First-principles data

Within DFT-PBEsol, a neutral Al-site vacancy (V_{Al}) in ruthenium aluminide (space group R-3m, no. 166) (32-atom supercell at -1.5% equibiaxial strain parallel to (111), Ru-rich growth conditions) is found to have a formation enthalpy of 3.15 eV.